We ran harmonic transition-state theory on rev-vdW-DF2 on the surface reaction OBO_ads → BO_ads + O_ads on single-crystal Mo(321) (remark: this method missed its lab check on barriers) and found that its log10(k_1/s⁻¹), forward step, T = 200 °C is 4.7, its log10(k_1/s⁻¹), forward step, T = 300 °C is 6.2, its log10(k_1/s⁻¹), forward step, T = 400 °C is 7.3 and its common logarithm of the rate constant of the back reaction in s⁻¹ per site, at 300 °C and unit coverages is 4.4.
When the surface step CH2C(C)CH2O* + O* → CH2C(C)CHO* + OH* on the (10-15) face of ruthenium is calculated with harmonic transition-state theory on rev-vdW-DF2 (remark: this method missed its lab check on barriers), the log10 k_fwd (s⁻¹ per site, unit coverages) at 200 °C is -1.8, the log10 k_fwd (s⁻¹ per site, unit coverages) at 300 °C is 0.7, the log10 k_fwd (s⁻¹ per site, unit coverages) at 400 °C is 2.4 and the common logarithm of the rate constant of the back reaction in s⁻¹ per site, at 300 °C and unit coverages is 1.0.